Simulation summary

At the GGA-PBEsol level, a platinum dopant on an iron site (PtFe) (site 2 of 4) in tetragonal Fe4MnNi4Pd (space group P4mm) (25% Pt) shows a unit-cell edge length a of 2.597 Å, a unit-cell edge length c of 17.67 Å, an average nearest-neighbor distance at the 12-coordinate dopant site of 2.620 Å and a volume change per atom of 4.324 %.

According to r2SCAN meta-GGA, rhombohedral Mg4Pt3 (space group R-3m) has a calculated band gap of 0.00 eV.

At the r²SCAN+rVV10 level, the orthorhombic MoNb2W2(010) surface (space group Fmm2) (6.8 Å film) shows a surface energy σ of 3.33 J/m^2.

According to PET-OMat-S (machine-learned potential), rhombohedral CsI6In2La (space group R3) has a GH of 2.10 GPa, an isotropic Young's modulus in the Voigt–Reuss–Hill (VRH) scheme of 5.81 GPa, an elastic stiffness coefficient c11 of 11.33 GPa, an elastic stiffness coefficient c12 of 8.68 GPa, an elastic stiffness coefficient c13 of 6.61 GPa and an elastic stiffness coefficient c33 of 10.43 GPa.